Formula  Space group  Case  measured  Functional  Remark  Result
Sr3P2  P-3m1  neutral Xe interstitial, 30-atom cell  -  HSE06  -  calculated max. energy gap near EF 1.078 eV; calculated highest occupied to lowest unoccupied eigenvalue gap 1.078 eV
Mg₁₂In₃Ga  P4/mmm  neutral In(Mg) center (site 5 of 5), relative to the pure elements, supercell of 32 atoms  -  PET-MAD-S 1.6 (machine-learned potential)  -  formation enthalpy -0.12 eV
HfZrSnSe₆  -  two-dimensional crystal  -  PBEsol  -  IP 5.73 eV
NbMo₄Cr(101) surface  P4/mmm  film thickness 11.8 Å  -  LDA  -  near-Fermi-level density of states (DOS, window half-width ≈ 0.2 eV) 0.812 states/eV per atom
KICl₂  P6₃/mmc  -  -  r2SCAN  -  ΔEf -1.28 eV/atom
YHBr₂  R3m  neutral Vac(H) center, relative to the pure elements, supercell of 28 atoms  -  HSE06+D3(BJ)  doubtful: it includes the strain energy of another functional's geometry  formation enthalpy 1.24 eV
SrBiVO₅  P1̄  -  -  PBEsol  -  ΔEf -2.35 eV/atom
Mg₃Pd₄Al₂  P3̄m1  -  -  TM  -  near-Fermi-level density of states (DOS, window half-width ≈ 0.4 eV) 0.382 states/eV per atom
InGaAlP₃  Pm  neutral Vac(In) center (site 1 of 2), relative to the pure elements, supercell of 24 atoms  -  HSE06  doubtful: it includes the strain energy of another functional's geometry  formation enthalpy 4.88 eV
RbCaH₃  Pm3̄m  -  -  LDA  -  K0 29 GPa
Hf2N2O  P21/m  (010) surface, 5.1 Å film  -  BEEF-vdW  -  IP 4.23 eV
CdSiP₂  I4̄2d  Ga(Cd) center, 25% Ga doping  undoped CdSiP2 (chalcopyrite, I-42d): band gap 2.2 eV (0 K)  HSE06  -  calculated max. energy gap near EF 1.212 eV; calculated highest occupied to lowest unoccupied eigenvalue gap 0.000 eV
Rb₂AuCl  R3̄m  -  -  PET-MAD-S 1.6 (machine-learned potential)  -  softest optical mode frequency at q = 0 (negative if unstable) 54.30 cm-1
CaY₃(101̄0) surface  P6₃/mmc  film thickness 12.6 Å  -  r2SCAN  -  surface energy γ 0.76 J/m²
YTaN₂  Pnma  -  -  r2SCAN  -  ΔEf -1.64 eV/atom
SrNiO₃  Pm3̄m  Mg(Ni) center, site fraction 1/8  -  PBEsol  doubtful  near-Fermi-level density of states (DOS, window half-width ≈ 0.4 eV) 1.010 states/eV per atom; spin polarization near the Fermi level -38.25 %; total magnetic moment per cell 6.776 μB; maximum spin magnetic moment on a single atom 0.358 μB
TiFe₂Co₅  I4/mmm  -  -  PBEsol  -  K0 221 GPa
Y4PtIn3  P4/mmm  -  -  r2SCAN+SOC  doubtful: it includes the strain energy of another functional's geometry  ΔEf -0.79 eV/atom
Ba4Ir2O9  P-3m1  Cl substituting for O (5-fold site), 1 in 18  -  HSE06  doubtful: it includes the strain energy of another functional's geometry  substitution energy E_sub -0.24 eV
MgY₂Ag₅  I4/mmm  La(Y) center, site fraction 1/8  -  LDA  doubtful: it includes the strain energy of another functional's geometry  substitution energy E_sub 0.54 eV
PbSbO₂I(100) surface  Cmcm  film thickness 11.5 Å  -  HSE06  -  EA 4.35 eV
LiNbO3-type ZnTiO₃  -  Cr(Zn) center, site fraction 1/8  -  PBEsol+DMFT  -  highest long-lived on-site d-electron moment in the paramagnetic (PM) phase 2.873 μB; highest instantaneous on-site magnetic moment of the d electrons 3.021 μB
Pb₄CdS₅(100) surface  Immm  film thickness 8.2 Å  -  HSE12s  -  IP 5.15 eV
Zr₅Ti₃N₈  P4/mmm  W(Zr) center (site 1 of 3), 10% W doping  -  r2SCAN  -  unit-cell edge length a 3.156 angstrom; c lattice constant 17.77 angstrom; average distance from the impurity site to the 6 nearest atoms 2.236 angstrom; ΔV/V (per-atom volumes) -1.337 %